crystal; space group; case; method; azimuthally averaged tensile surface stress [N/m]
Co2CaSi2(103) slab; I4/mmm; Co-terminated, with Si beneath; r2SCAN meta-GGA; -0.5
Nb2CoO6(010) slab; Pbcn; terminated by 6 O, with Co beneath; r2SCAN+U; -0.2
Ag4SiO4(110) slab; P4_2/n; Ag-terminated, with O beneath; r2SCAN meta-GGA; -0.8
HgSnSe; Cmme; (111) surface, ending in half a plane of Hg over Sn; r2SCAN+rVV10; 0.1
Ba2GeP2; P21/c; (001) surface, ending in Ge over Ba; r2SCAN+rVV10; 0.4
Ga7InSr2(112) slab; P-4m2; terminated by 2 Ga, with Sr2InGa3 beneath; r2SCAN meta-GGA; 2.0
Sc5Sb4Te; Immm; (011) surface, ending in half a plane of Te over Sc; r2SCAN+rVV10; 0.5
B2 AlNi(100) slab; -; terminated by a half layer of Ni, with Al beneath; r2SCAN meta-GGA; 2.1